First-principles data

crystal & system & method & remark & result \\
\hline
F on O's site in amorphous Ga-Zn oxide (Ga:Zn = 1:2) & mean over 4 sites with 1 Ga + 1 Zn around the defect's anion, Fermi level at the conduction band minimum, against ½F2 and ½O2 & HSE & a learned potential made the glass; not checked against measurements & formation energy (charge +1) -0.26 eV \\
OH on F-precovered Mo(321) (10.8 F/nm²) & slab area 1.11 × 10⁻¹⁴ cm² per cell & optB88-vdW//rev-vdW-DF2 & the same calculation in rev-vdW-DF2 missed its lab check on clean surfaces & formation energy (against H2O(g) and H2(g)) -1.05 eV; change in adsorption energy from the clean surface (positive if weaker) 0.81 eV \\
BH2 adsorbed on Rh(211) precovered with 5.6 Cl per nm² & 1.07 nm² cell & RPBE//rev-vdW-DF2 & the same calculation in rev-vdW-DF2 missed its lab check on clean surfaces & formation energy (against BH3(g) and H2(g)) -1.18 eV; change in adsorption energy from the clean surface (positive if weaker) 0.88 eV \\
interstitial oxygen near the interfaces of SiO$_{2}$ with the two polar faces of 4H-SiC (model 3) & 1.0 Å into the amorphous SiO2 from interface 1, the Si face, (0001), of 4H-SiC against SiO2, bonded to 2 Si at charge 0, bonded to 2 Si at charge -2, Fermi level at the VBM of 4H-SiC, against O2 molecules & HSE & one site in one model; the defect moves or rebonds away from this site; not checked against measurements & formation energy (charge 0) -3.58 eV; formation energy (charge -2) 3.73 eV \\
MoCp2 adsorbed on Si-terminated hexagonal MoSi2(10-11) & - & rev-vdW-DF2 & this method missed its lab check; the surface itself rearranges & formation energy (against Mo(s), CH4(g) and H2(g)) 9.54 eV \\
near-interface Ga vacancy in a pseudomorphic Al$_{0.25}$Ga$_{0.75}$N/GaN(0001) heterostructure & 1.0 Å into the Al0.25Ga0.75N from interface 2, the N face, (000-1), of GaN against Al0.25Ga0.75N, at a site bonded to 4 N, Fermi level at the VBM of GaN, against α-Ga & r²SCAN & one site in one model; not checked against measurements & formation energy (charge 0) 7.46 eV; formation energy (charge -1) 8.37 eV; formation energy (charge -2) 9.65 eV; formation energy (charge -3) 11.32 eV \\
Al(iPr-amd)(C2H5) adsorbed on Al/Cu-terminated θ-CuAl2(101) & iPr-amd: N,N'-diisopropylacetamidinate & rev-vdW-DF2 & this method missed its lab check & formation energy (against Al(s), CH4(g), NH3(g) and H2(g)) 5.64 eV \\
Al(CH3CH(CH2)CH3)2Cp adsorbed on Al-terminated D023-ZrAl3(110) & - & RPBE//rev-vdW-DF2 & the same calculation in rev-vdW-DF2 missed its lab check; some starts fell apart, so it may be short-lived & formation energy (against Al(CH3CH(CH2)CH3)2Cp(g)) 0.57 eV; formation energy (against Al(s), CH4(g) and H2(g)) 13.42 eV \\
In vacancy near the interface of In$_{0.5}$Ga$_{0.5}$As strained in-plane to the InP(001) lattice & 8.1 Å into the In0.5Ga0.5As from interface 1, at a site bonded to 4 As, Fermi level at the VBM of In0.5Ga0.5As, against tetragonal In & HISS & one site in one model; a hybrid's energy for a metal is a doubtful reference; not checked against measurements & formation energy (charge -1) 4.60 eV; formation energy (charge -2) 5.14 eV; formation energy (charge -3) 5.95 eV \\
AlH(dmap) adsorbed on Al-terminated Ni2Al3(10-11) & dmap: 1-dimethylamino-2-propoxide & RPBE//rev-vdW-DF2 & the same calculation in rev-vdW-DF2 missed its lab check & formation energy (against Al(s), CH4(g), H2O(g), NH3(g) and H2(g)) 4.07 eV \\
amorphous InGaZnO$_{4}$ (quenching rate = 270 K/ps) with one O atom replaced by F & on the oxygen site formerly bound to gallium at 1.88 and 2.22 Å and to indium at 2.18 and 2.30 Å, Fermi energy at the conduction band edge, with respect to ½F$_{2}$ and ½O$_{2}$ & HISS & a learned potential made the glass; not checked against measurements; one site in one model; may include the glass's own relaxation; includes a lasting rearrangement of the glass & formation energy (charge -1) -0.94 eV \\
La on Hf's site near the interface of amorphous HfO2 on amorphous InGaZn4O7 & 0.8 Å into the amorphous HfO2 from interface 1, at a site bonded to 5 O, Fermi level at the VBM of amorphous InGaZn4O7, against double hcp La and hcp Hf & HISS & one site in one model; a hybrid's energy for a metal is a doubtful reference; not checked against measurements & formation energy (charge +1) 0.42 eV; formation energy (charge 0) 3.43 eV; formation energy (charge -1) 4.99 eV \\
nitrogen atom on iridium (111) at a MeCp precoverage of 1.9 per nm² & slab area 1.61 × 10⁻¹⁴ cm² per cell & RPBE//rev-vdW-DF2 & the same calculation in rev-vdW-DF2 missed its lab check on clean surfaces & formation energy (against NH3(g) and H2(g)) 1.02 eV \\
cyclo[CH$_{2}$CH$_{2}$CH$_{2}$CH$_{2}$CH]/NiAl(100) adsorption system (Al-terminated surface) & - & rev-vdW-DF2 & this method missed its lab check & formation energy (against CH4(g) and H2(g)) 2.96 eV \\
SiH$_{3}$SiHSiH$_{3}$ on Ni/Si-terminated NiSi(111) at an EtCp precoverage of 1.9 per nm² & slab area 1.54 × 10⁻¹⁴ cm² per cell & rev-vdW-DF2 & this method missed its lab check on clean surfaces & formation energy (against SiH4(g) and H2(g)) -1.19 eV \\
interstitial O near the interface of HfO$_{2}$/SiO$_{2}$ on Si(110) & 1.1 Å into the amorphous SiO2 from interface 1, the upper (110) face of Si against SiO2, bonded to 2 Si at charge 0, bonded to 2 Si at charge -2, Fermi level at the VBM of Si, against O2 molecules & HSE & one site in one model; its rebonding leaves an atom further out short of a bond; not checked against measurements & formation energy (charge -1) 0.74 eV; formation energy (charge -2) 1.24 eV \\
PFO on the (111) surface of platinum & - & optB88-vdW//rev-vdW-DF2 & the same calculation in rev-vdW-DF2 missed its lab check & formation energy (against H2O(g), PH3(g), HF(g) and H2(g)) -2.38 eV \\
adsorbed COOH on the silicon-terminated (210) surface of HfSi (indexed with b < c < a) & - & rev-vdW-DF2 & this method missed its lab check & formation energy (against H2O(g), CH4(g) and H2(g)) 1.07 eV \\
Hf(CH3O)(MeCp) adsorbed on Hf/N-terminated HfN(100) & - & optB88-vdW//rev-vdW-DF2 & the same calculation in rev-vdW-DF2 missed its lab check & formation energy (against Hf(s), CH4(g), H2O(g) and H2(g)) 3.50 eV \\
SiOC(CH3)(CHC(CH3)(O)) adsorbed on Sc/Si-terminated ScSi(010) (axes c < a < b) & - & rev-vdW-DF2 & this method missed its lab check & formation energy (against CH4(g), H2O(g), SiH4(g) and H2(g)) 2.39 eV \\
Ga interstitial near the amorphous Al$_{2}$O$_{3}$/amorphous InGaZn$_{4}$O$_{7}$ interface & 0.2 Å into the amorphous Al2O3 from interface 1, bonded to 4 O at charge +3, bonded to 3 O + 2 Zn at charge +1, Fermi level at the VBM of amorphous InGaZn4O7, against α-Ga & HISS & one site in one model; a hybrid's energy for a metal is a doubtful reference; not checked against measurements & formation energy (charge +2) -4.55 eV; formation energy (charge +1) -2.12 eV \\
interstitial H near the interface of Al2O3 on In0.5Ga0.5As(110) & 0.2 Å into the amorphous Al2O3 from interface 2, the lower (110) face of In0.5Ga0.5As against Al2O3, bonded to 1 As at charge +1, bonded to 1 Al + 1 Ga at charge -1, Fermi level at the VBM of In0.5Ga0.5As, against H2 molecules & r²SCAN & one site in one model; the H stays a proton, with its electrons on the stack's own atoms; not checked against measurements & formation energy (charge 0) 0.83 eV \\
V_Si near the Si$_{2}$N$_{2}$O/Si(001) interface & 5.2 Å past interface 1 into silicon, position bonded to 4 Si, electron chemical potential at the Si VBM, atomic chemical potential from Si & HSE & one site in one model; not checked against measurements & formation energy (charge +2) 3.61 eV; formation energy (charge 0) 3.23 eV \\
Ti(cyclo[CCHCHCHCH])Cp adsorbed on Si/Ti-terminated C54-TiSi2(131) (axes a < b < c) & - & RPBE//rev-vdW-DF2 & the same calculation in rev-vdW-DF2 missed its lab check; an adsorbate's ring lies on the surface, and has nearly left its metal & formation energy (against Ti(s), CH4(g) and H2(g)) 10.74 eV \\
SiHI2 adsorbed on Si-terminated Mo3Si(110) precovered with 8.9 Si per nm² & 1.35 nm² cell & r2SCAN+rVV10//rev-vdW-DF2 & the same calculation in rev-vdW-DF2 missed its lab check on clean surfaces; an adsorbed state may be short-lived & formation energy (against HI(g), SiH4(g) and H2(g)) -2.48 eV; change in adsorption energy from the clean surface (positive if weaker) 0.83 eV \\
interstitial Si near the interface of Si4O5N2 on Si(001) & 0.3 Å into the amorphous Si4O5N2 from interface 1, bonded to 1 N + 3 Si at charge +2, bonded to 1 O + 2 Si at charge -2, Fermi level at the VBM of Si, against Si & HISS & one site in one model; includes a wider rearrangement of the stack; a charge may be bound only by the small cell; not checked against measurements & formation energy (charge -1) 3.57 eV \\
SiHCl2 adsorbed on Si-terminated CoSi2(111) precovered with 2.7 Me-amd per nm² & 1.49 nm² cell, Me-amd: N,N'-dimethylacetamidinate & RPBE//rev-vdW-DF2 & the same calculation in rev-vdW-DF2 missed its lab check on clean surfaces; the layer has a lower arrangement that the search missed & formation energy (against HCl(g), SiH4(g) and H2(g)) -1.18 eV \\
H_i in a-In-Sn-Zn-O (In:Sn:Zn = 4:1:1) & site-averaged, E$_{F}$ at the CBM, relative to ½H$_{2}$ & HSE06 (relaxed in HSE06) & a learned potential made the glass; not checked against measurements & formation energy (charge +1) -1.13 eV; formation energy (charge -1, counting only the hydride at -1) 1.52 eV \\
substitutional Ga on the Si site near the interface of SiO$_{2}$ on the polar faces of Al$_{0.25}$Ga$_{0.75}$N & 2.3 Å into the amorphous SiO2 from interface 1, the metal face, (0001), of Al0.25Ga0.75N against SiO2, at a site bonded to 4 O, Fermi level at the VBM of Al0.25Ga0.75N, against α-Ga and Si & HSE & one site in one model; includes a wider rearrangement of the stack; a hybrid's energy for a metal is a doubtful reference; not checked against measurements & formation energy (charge 0) 5.57 eV \\
an O vacancy near the interface of Al2O3 on In-terminated InP(001) & 0.7 Å into the amorphous Al2O3 from interface 2, the lower cation-terminated (001) face of InP against Al2O3, at a site bonded to 2 Al + 1 In, Fermi level at the VBM of InP, against O2 molecules & HSE & one site in one model; not checked against measurements & formation energy (charge +1) 4.80 eV; formation energy (charge 0) 4.83 eV \\
Ru(EtCp) adsorbed on Ru(10-15) precovered with 11.8 O per nm² & slab area 1.35 × 10⁻¹⁴ cm² per cell & r2SCAN+rVV10//rev-vdW-DF2 & the same calculation in rev-vdW-DF2 missed its lab check on clean surfaces; the search may have missed a lower arrangement of the layer & formation energy (against Ru(s), CH4(g) and H2(g)) 6.62 eV \\
interstitial O near the interface of SiO2 on Si(110) & 3.2 Å into the amorphous SiO2 from interface 1, bonded to 2 Si at charge 0, bonded to 1 H + 1 Si at charge -2, Fermi level at the VBM of Si, against O2 molecules & r²SCAN & one site in one model; its rebonding leaves an atom further out short of a bond; not checked against measurements & formation energy (charge -1) -0.94 eV \\